Calculated properties

HISS run on As4 Cd1 In2 Sn1 [I4̄2m, tetragonal] finished: reciprocal of the direction-averaged inverse hole effective mass = 0.105 m_e
r²SCAN run on Cs2KOCl [P4/mmm] finished: formation energy = -1.52 eV atom⁻¹
r2SCAN+SOC run on Cu2 Li1 S4 Sb1 [I4̄2m, tetragonal] finished: me* = 0.15 m_e
PBEsol run on Al2 Ga1 La1 Pd1 [Imm2, orthorhombic] finished: softest optical mode frequency at q = 0 (negative if unstable) = 75.59 cm-1, total EPC strength λ = 0.460, conduction-electron mean free path at 300 K = 5.974 nm